First-principles data

Pd substituting for In in chalcopyrite CuInS2 (I-42d) (1 in 8) was studied in r2SCAN, where its lattice parameter a equals 5.533 Å, its c-axis lattice parameter equals 10.90 Å, its average of the 4 shortest interatomic distances from the doping site equals 2.378 Å and its change in cell volume per atom equals -1.708 %.

Within r2SCAN, the Sn_Ti defect in L12 TiPd3 (Pm-3m) (site fraction 1/8) is found to have an energy of substitution of 0.67 eV.

The (100) surface plane of Ag3 Ga1 Pd4 (I4/mmm) (10.4 Å thick) was studied in PBEsol, where its mean density of states in a window of roughly ±0.2 eV centred on EF equals 0.283 states/eV per atom.

The Ga_Cu (q = 0) defect in 2H delafossite CuGaO2 (supercell of 32 atoms) was studied in LDA, where its calculated largest energy gap near the Fermi level equals 0.670 eV and its calculated energy of the lowest unoccupied state relative to the highest occupied state equals 0.670 eV. Experiment gives undoped CuGaO2 (phase not stated) an optical gap of 3.6 eV (direct absorption edge, at F and L points).